DFT results

## Si(100)-(2×1) with one Si–OH and one Si–H on every dimer (same-side OH ordering along the row), reaction O-H* + InMe3 → O-InMe2* + CH4 (first ligand exchange), 1.18 nm² supercell
r²SCAN+rVV10 results
ZPE contribution to Ea (from the adsorbed state): -0.13 eV
zero-point correction to ETS − E(separated reactants): -0.06 eV
zero-point correction to the adsorption energy of the unreacted molecule: 0.07 eV
ZPE(separated products) − ZPE(separated reactants): 0.04 eV

## amorphous SiO2 with 4.1 F per nm², etch step (*O)2SiF2 + CF4(g) → (*O)SiF3 + *OCF3 (CF4 breaking the Si-O back bond), at the Si that starts bonded to F at 1.56, F at 1.58, O at 1.60 and O at 1.61 Å, whose 1.61 Å bond breaks, 1.45 nm² cell
r²SCAN+rVV10 results
remark: one patch of a glass that a learned potential made; one site of one small amorphous model; the surface is metastable, as it has a lower form
zero-point vibrational energy (ZPVE) correction to the barrier height from the adsorbed state: -0.02 eV
zero-point energy difference, transition state minus isolated reactants: -0.01 eV
ΔZPE for reactant adsorption: 0.02 eV
ΔE_ZPE for forming the product from the separated reactants: 0.02 eV